Formula; Symmetry; lab value; Functional; Magnetisation [T]
ordered spinel lithium ferrite; -; saturation magnetisation = 0.39 T (saturation); r²SCAN+U; 0.40
Rb3Ca2UO6; C2/m; -; r²SCAN+U; 0.056